DFT results

## Na1 O2 Tl1 (R-3m), cadmium atom occupying a thallium lattice site (CdTl), 1-in-7 replacement
PBEsol results
substitution energy E_sub: 0.7 eV

## S1 Se1 Sn1 (P3m1), phosphorus atom occupying a sulfur lattice site (PS) (site 2 of 3), 1-in-12 replacement
r2SCAN+D3(BJ) results
substitution energy E_sub: 2.2 eV

## Al1 As3 Ga2 (P1), silicon atom occupying an aluminum lattice site (SiAl) (site 1 of 2), 1-in-4 replacement
PBEsol results
remark: doubtful
substitution energy E_sub: 1.4 eV

## B1 aluminum arsenide, cadmium atom occupying an aluminum lattice site (CdAl), 1-in-16 replacement
LDA results
remark: doubtful: it includes the strain energy of another functional's geometry
substitution energy E_sub: 0.8 eV

## As1 Bi1 Ga1 In1 (R3m), lead atom occupying an indium lattice site (PbIn), 1-in-7 replacement
r2SCAN+rVV10 results
substitution energy E_sub: 1.1 eV

## Ir3 O8 Ru1 (Cmmm), antimony atom occupying an iridium lattice site (SbIr) (site 2 of 2), 1-in-6 replacement
PBE results
remark: doubtful
substitution energy E_sub: -1.3 eV

## Se1 Te1 W1 (P-6m2), iodine atom occupying a selenium lattice site (ISe), 1-in-8 replacement
LDA results
remark: doubtful: it includes the strain energy of another functional's geometry
substitution energy E_sub: 1.1 eV

## theta-Al2Cu (I4/mcm), lithium atom occupying a copper lattice site (LiCu), 1-in-8 replacement
PBEsol results
substitution energy E_sub: 0.7 eV

## Sc6In2CN (Fm-3m), Pb substituting for In, 1 in 8
r2SCAN results
substitution energy E_sub: 0.1 eV

## villiaumite (sodium fluoride), silver atom occupying a sodium lattice site (AgNa), 1-in-16 replacement
PET-OMat-S (machine-learned potential) results
substitution energy E_sub: 3.6 eV

## Ga1 In3 P4 (Amm2), arsenic atom occupying a phosphorus lattice site (AsP) (next to 2 Ga and 2 In), biaxial ε_∥ = +2.25% on (001), doping level 1/16
PBEsol results
substitution energy E_sub: 0.0 eV

## Hf1 O8 Ti3 (C222), nitrogen atom occupying an oxygen lattice site (NO) (site 1 of 3), 1-in-24 replacement
MACE-MPA-0+D3(BJ) (machine-learned potential) results
substitution energy E_sub: 4.1 eV